Simulation summary

optB88-vdW on rev-vdW-DF2 geometries gives an ordered monolayer of the amine C6H7N (R-NH2 → RNH2*, R = phenyl) on uncoated RuO2(110) substrate (2.55 molecules/nm², 1 per cell) (remark: this kind of calculation missed its lab check; r2SCAN+rVV10's magnetism here may be an artefact; such changes were mostly too negative; noisy by about 0.05 eV; without spin, though the layer may be magnetic) a change in work function on coating of -1.45 eV.
rev-vdW-DF2 predicts that an ordered monolayer of the phosphonic acid C6H2F5O3P (R-PO(OH)2 → RPO3H* + ½ H2, R = pentafluorophenyl) on pristine (111) facet of Ir (3.14 molecules/nm², 2 per cell) (remark: this kind of calculation missed its lab check; such changes were mostly too negative) has a change in work function on coating of -0.91 eV.
rev-vdW-DF2 predicts that an ordered monolayer of the amine C18H39N (R-NH2 → RNH2*, R = octadecyl) on bare m-ZrO2(001) surface (2.48 molecules/nm², 2 per cell) (remark: this kind of calculation missed its lab check; such changes were mostly too negative; the surface may rebuild to a lower form; includes a rearrangement of the surface) has a change in work function on coating (the step in the vacuum level, with no band bending) of -1.54 eV.
rev-vdW-DF2 gives an ordered monolayer of the alcohol C8H18O (R-OH → RO* + H*, R = octyl, H* on a surface anion) on uncoated GaN(10-10) substrate (2.43 molecules/nm², 2 per cell) (remark: this kind of calculation missed its lab check; such changes were mostly too negative) a change in work function on coating (the step in the vacuum level, with no band bending) of -0.29 eV.
optB88-vdW on rev-vdW-DF2 geometries predicts that an ordered monolayer of the amine C12H27N (R-NH2 → RNH2*, R = dodecyl) on bare rutile TiO2(110) (3.49 molecules per nm², 2 per cell) (remark: this kind of calculation missed its lab check; sensitive to the slab's thickness; such changes were mostly too negative) has a change in work function on coating (the step in the vacuum level, with no band bending) of -2.14 eV.
rev-vdW-DF2 gives an ordered monolayer of the thiol C6H5F9S (R-SH → RS* + H*, R = 1H,1H,2H,2H-perfluorohexyl, H* on a surface anion) on bare wurtzite ZnO(10-10) (2.39 molecules/nm², 2 per cell) (remark: this kind of calculation missed its lab check; such changes were mostly too negative) a change in work function on coating (the step in the vacuum level, with no band bending) of -0.07 eV.
optB88-vdW on rev-vdW-DF2 geometries gives an ordered monolayer of the alkyne C10H18 (R-C≡CH → RCC* + ½ H2, R = octyl) on pristine (111) facet of Rh (4.02 molecules/nm², 1 per cell) (remark: this kind of calculation missed its lab check; such changes were mostly too negative; noisy by about 0.05 eV) a change in work function on coating of -1.45 eV.
optB88-vdW on rev-vdW-DF2 geometries gives an ordered monolayer of the thiol C12H26S (R-SH → RS* + ½ H2, R = dodecyl) on uncoated ZrN(100) substrate (3.18 molecules/nm², 1 per cell) (remark: this kind of calculation missed its lab check; such changes were mostly too negative; noisy by about 0.05 eV) a change in work function on coating of 0.87 eV.
rev-vdW-DF2 predicts that an ordered monolayer of the sulfonic acid C10H5F17O3S (R-SO3H → RSO3* + ½ H2, R = 1H,1H,2H,2H-perfluorodecyl) on pristine (110) facet of Ta (2.61 molecules/nm², 1 per cell) (remark: this kind of calculation missed its lab check; such changes were mostly too negative) has a change in work function on coating of -1.73 eV.
r2SCAN+rVV10 on rev-vdW-DF2 geometries predicts that an ordered monolayer of the carboxylic acid C9H18O2 (R-COOH → RCOO* + ½ H2, R = octyl) on pristine (10-10) facet of Ru (4.36 molecules/nm², 1 per cell) (remark: this kind of calculation missed its lab check; such changes were mostly too negative) has a change in work function on coating of -1.37 eV.
r2SCAN+rVV10 on rev-vdW-DF2 geometries gives an ordered monolayer of the thiol C10H5F17S (R-SH → RS* + H*, R = 1H,1H,2H,2H-perfluorodecyl, H* on a surface anion) on bare β-Ga2O3(010) (2.91 molecules per nm², 2 per cell) (remark: this kind of calculation missed its lab check; such changes were mostly too negative) a change in work function on coating (the step in the vacuum level, with no band bending) of 0.03 eV.
r2SCAN+rVV10 on rev-vdW-DF2 geometries predicts that an ordered monolayer of the thiol C10H5F17S (R-SH → RS* + ½ H2, R = 1H,1H,2H,2H-perfluorodecyl) on pristine (111) facet of Pd (3.81 molecules/nm², 1 per cell) (remark: this kind of calculation missed its lab check; r2SCAN+rVV10's magnetism here may be an artefact; such changes were mostly too negative) has a change in work function on coating of 0.20 eV.
BEEF-vdW on rev-vdW-DF2 geometries gives an ordered monolayer of the carboxylic acid C5H10O2 (R-COOH → RCOO* + ½ H2, R = butyl) on pristine (110) facet of Nb (3.72 molecules/nm², 2 per cell) (remark: this kind of calculation missed its lab check; such changes were mostly too negative; a carboxylate has bent over, and binds through its carbon too) a change in work function on coating of -0.90 eV.
rev-vdW-DF2 gives an ordered monolayer of the carboxylic acid C12H22O2 (R-COOH → RCOO* + ½ H2, R = undec-10-enyl) on pristine (111) facet of Ag (5.56 molecules/nm², 2 per cell) (remark: this kind of calculation missed its lab check; such changes were mostly too negative) a change in work function on coating of 0.03 eV.
BEEF-vdW on rev-vdW-DF2 geometries predicts that an ordered monolayer of the phosphonic acid C7H9O3P (R-PO(OH)2 → RPO3H* + ½ H2, R = benzyl) on uncoated NiAl(110) substrate (3.46 molecules/nm², 2 per cell) (remark: this kind of calculation missed its lab check; such changes were mostly too negative) has a change in work function on coating of -1.40 eV.
rev-vdW-DF2 gives an ordered monolayer of the alcohol C8H18O (R-OH → RO* + ½ H2, R = octyl) on pristine (100) facet of Cu (5.26 molecules/nm², 2 per cell) (remark: this kind of calculation missed its lab check; such changes were mostly too negative) a change in work function on coating of -1.31 eV.
optB88-vdW on rev-vdW-DF2 geometries gives an ordered monolayer of the phosphonic acid C11H26NO3P (R-PO(OH)2 → RPO3H* + H*, R = 11-aminoundecyl, H* on a surface anion) on bare AlN(10-10) (2.59 molecules per nm², 2 per cell) (remark: this kind of calculation missed its lab check; such changes were mostly too negative; protons moved, so the layer isn't quite the equation's product) a change in work function on coating (the step in the vacuum level, with no band bending) of 0.85 eV.
BEEF-vdW on rev-vdW-DF2 geometries predicts that an ordered monolayer of the amine C18H39N (R-NH2 → RNH2*, R = octadecyl) on pristine (0001) facet of Re (3.81 molecules/nm², 1 per cell) (remark: this kind of calculation missed its lab check; such changes were mostly too negative) has a change in work function on coating of -2.61 eV.
r2SCAN+rVV10 on rev-vdW-DF2 geometries gives an ordered monolayer of the phosphonic acid C11H26NO3P (R-PO(OH)2 → RPO3H* + ½ H2, R = 11-aminoundecyl) on pristine (111) facet of Ni (4.81 molecules/nm², 1 per cell) (remark: this kind of calculation missed its lab check; such changes were mostly too negative) a change in work function on coating of -1.80 eV.
optB88-vdW on rev-vdW-DF2 geometries gives an ordered monolayer of the alcohol C8H18O (R-OH → RO* + ½ H2, R = octyl) on pristine (111) facet of Pt (3.75 molecules/nm², 1 per cell) (remark: this kind of calculation missed its lab check; such changes were mostly too negative; noisy by about 0.05 eV) a change in work function on coating of -1.05 eV.
BEEF-vdW on rev-vdW-DF2 geometries predicts that an ordered monolayer of the carboxylic acid C3H6O2 (R-COOH → RCOO* + ½ H2, R = ethyl) on uncoated RuAl(110) substrate (3.99 molecules/nm², 1 per cell) (remark: this kind of calculation missed its lab check; r2SCAN+rVV10's magnetism here may be an artefact; such changes were mostly too negative) has a change in work function on coating of -1.02 eV.
rev-vdW-DF2 gives an ordered monolayer of the thiol C11H24S (R-SH → RS* + ½ H2, R = undecyl) on pristine (111) facet of Al (4.84 molecules/nm², 1 per cell) (remark: this kind of calculation missed its lab check; such changes were mostly too negative; a thicker slab binds a little more weakly) a change in work function on coating of -0.92 eV.
optB88-vdW on rev-vdW-DF2 geometries predicts that an ordered monolayer of the carboxylic acid C7H6O2 (R-COOH → RCOO* + ½ H2, R = phenyl) on pristine (111) facet of Au (4.58 molecules/nm², 2 per cell) (remark: this kind of calculation missed its lab check; such changes were mostly too negative; noisy by about 0.05 eV; without the herringbone reconstruction) has a change in work function on coating of -1.07 eV.
optB88-vdW on rev-vdW-DF2 geometries gives an ordered monolayer of the alcohol C12H26O (R-OH → RO* + H*, R = dodecyl, H* on a surface anion) on bare α-Al2O3(1-102) (4.11 molecules per nm², 1 per cell) (remark: this kind of calculation missed its lab check; such changes were mostly too negative) a change in work function on coating (the step in the vacuum level, with no band bending) of -0.51 eV.
optB88-vdW on rev-vdW-DF2 geometries gives an ordered monolayer of the thiol C8H18S (R-SH → RS* + H*, R = octyl, H* on a surface anion) on bare rutile GeO2(110) (4.2 molecules/nm², 3 per cell) (remark: this kind of calculation missed its lab check; sensitive to the slab's thickness; such changes were mostly too negative; not every molecule is bonded to the surface; protons moved, so the layer isn't quite the equation's product) a change in work function on coating (the step in the vacuum level, with no band bending) of -1.74 eV.
r2SCAN+rVV10 on rev-vdW-DF2 geometries predicts that an ordered monolayer of the carboxylic acid C19H38O2 (R-COOH → RCOO* + ½ H2, R = octadecyl) on Ta-terminated (0001) face of θ-TaN (5.38 molecules/nm², 2 per cell) (remark: this kind of calculation missed its lab check; such changes were mostly too negative; a carboxylate has bent over, and binds through its carbon too) has a change in work function on coating of -1.84 eV.
optB88-vdW on rev-vdW-DF2 geometries predicts that an ordered monolayer of the alkyne C14H26 (Ge-H* + R-C≡CH → Ge-CH=CHR*, R = dodecyl) on Ge(111), with one H on each top Ge atom (3.61 molecules per nm², 1 per cell) (remark: this kind of calculation missed its lab check; such changes were mostly too negative) has a change in work function on coating (the step in the vacuum level, with no band bending) of -0.87 eV.
r2SCAN+rVV10 on rev-vdW-DF2 geometries gives an ordered monolayer of the amine C10H6F17N (R-NH2 → RNH2*, R = 1H,1H,2H,2H-perfluorodecyl) on bare tetragonal SrTiO3(001), TiO2-ended (3.3 molecules per nm², 1 per cell) (remark: this kind of calculation missed its lab check; such changes were mostly too negative) a change in work function on coating (the step in the vacuum level, with no band bending) of -0.45 eV.
r2SCAN+rVV10 on rev-vdW-DF2 geometries gives an ordered monolayer of the thiol C7H8S (R-SH → RS* + H*, R = benzyl, H* on a surface anion) on bare rutile SnO2(110) (4.66 molecules/nm², 2 per cell) (remark: this kind of calculation missed its lab check; sensitive to the slab's thickness; such changes were mostly too negative; may be far off, as the layer closes the slab's gap) a change in work function on coating (the step in the vacuum level, with no band bending) of -2.40 eV.
rev-vdW-DF2 predicts that an ordered monolayer of the silanetriol C11H24O3Si (O-H* + R-Si(OH)3 → O-Si(OH)2R* + H2O, R = undec-10-enyl) on OH/NH-terminated β-Si3N4(0001) (6.0 and 6.0 nm⁻², respectively) (4 molecules/nm², 2 per cell) (remark: this kind of calculation missed its lab check; such changes were mostly too negative; the silanes aren't cross-linked) has a change in work function on coating (the step in the vacuum level, with no band bending) of -1.24 eV.